Calculations on InNiCa in Pnma with r2SCAN yield a density of states at the Fermi level of 0.54 per eV per atom. Calculations on Y2Zn3Ga4Al in P-4m2 with r2SCAN yield a density of states at the Fermi level of 0.26 per eV per atom. With r2SCAN, we obtain for AgPd8Ca3 in R3m a density of states at the Fermi level of 0.54 per eV per atom. With r2SCAN, we obtain for PtTiSr in P4/nmm a density of states at the Fermi level of 0.85 per eV per atom. With r2SCAN+rVV10, we obtain for LiC12 in P6/mmm a density of states at the Fermi level of 0.13 per eV per atom. With r2SCAN, we obtain for Au7Ag2Pd2 in Immm a density of states at the Fermi level of 0.31 per eV per atom. With r2SCAN, we obtain for Pd2Mg2Sc3 in C2/m a density of states at the Fermi level of 0.72 per eV per atom. Calculations on Ti5Si3B in P63/mcm with r2SCAN yield a density of states at the Fermi level of 0.70 per eV per atom.